amorphous Si3N4 surface with 4.3 NH2 nm⁻² and 4.3 NH nm⁻², reaction [C6H4N3]* + HfCl4 → Cl* + [C6H4N3]HfCl3 at a full inhibitor layer of benzotriazole (bound by benzotriazole + NH2* → C6H4N3* + NH3; 3.4 per nm²), 1.16 nm² cell, gas at 10 Pa
functional: transition-state theory on optB88-vdW//r2SCAN+rVV10
remark: not checked against measurements; its edge-sharing tetrahedra may be unusually reactive; one patch of a glass that a learned potential made; the slab has a lower form; with estimated vibrations
log10 of net reaction events per site per second at 150 °C, disregarding competing reactions: -15.6
log10 of net reaction events per site per second at 250 °C, disregarding competing reactions: -12.9
log10 of net reaction events per site per second at 350 °C, disregarding competing reactions: -11.1

low-density a-InGaZnO4 (ρ = 4.75 g/cm³), In atom (bonded to 4 O at 2.00 to 2.08 Å), defect-free, quenched sample 1
functional: r2SCAN
remark: such values missed their lab check, which had only other elements; a learned potential made the glass
¹¹⁵In NMR quadrupolar coupling parameter C_Q: -275 MHz
quadrupolar asymmetry parameter ηQ: 0.71

Al3Sc (scandium trialuminide), close-packed ledge of type A, with a fourfold microfacet, on (111)-oriented surfaces, L12 structure, unreconstructed, one layer high, from the vicinal (112) surface with terraces 6.7 Å wide, second lowest-energy edge termination in PBEsol at midway chemical potentials, whose least coordinated atom is Al with 7 neighbours, with 0.33 fewer Sc atoms per period than the crystal and its terraces would have
functional: PBEsol
remark: such dipoles came out smaller than the few measured ones
electric dipole moment of one repeat length of step (positive for work function change ΔΦ < 0): 0.246 D

OSG network (SiCOH) of composition Si32C16O48H32 whose bridging units are 25% CH2, reaction Si-O + NH3 → Si-NH2 + H-O of one molecule with one Si-O bond, at one 1.62 Å bond picked as typical, with the attacked Si bonded to 4 O, and the leaving O to 2 Si at an angle of 136° to the bond
functional: r2SCAN+rVV10
remark: barely checked against measurements; the glass is a bond-switching model; probably about 0.2 eV too low, to judge by coupled cluster on molecules
transition state energy ETS (referenced to the free gas and pristine glass): 2.05 eV
activation energy relative to the molecule's lowest-energy state next to the bond: 2.22 eV